DFT results

Calculations on ordered Pd5Zn0.5Cd0.5 in P4/mmm with MACE-MPA-0 (machine-learned potential) yield a ΔH_mix relative to Pd5Zn (P4/mmm) and Pd5Cd (P4/mmm) of 15.01 meV per atom.